DFT results

Calculations on wurtsalt N$_{2}$ZnZr (P3m1) (partner: Ag(111), face: (1 1 0)) with r2SCAN+rVV10 yield a work of adhesion to Ag(111) by r2SCAN+rVV10 of 1.32 J/m², a wetting ratio with Ag(111) by r2SCAN+rVV10 of 0.56 and an energy of the interface with Ag(111) by r2SCAN+rVV10 of 1.70 J/m².
Calculations on Ba$_{3}$Cl$_{2}$In$_{2}$O$_{5}$ (I4/mmm) (partner: Ag(111)) with r2SCAN+rVV10 yield a work of adhesion to Ag(111) by r2SCAN+rVV10 of 0.41 J/m², a wetting ratio with Ag(111) by r2SCAN+rVV10 of 0.18 and an energy of the interface with Ag(111) by r2SCAN+rVV10 of 1.03 J/m².
With r2SCAN+rVV10, we obtain for beta-strontium hafnium sulfide (partner: Ag(111), face: (0 1 0)) a work of adhesion to Ag(111) by r2SCAN+rVV10 of 1.05 J/m² and a wetting ratio with Ag(111) by r2SCAN+rVV10 of 0.45.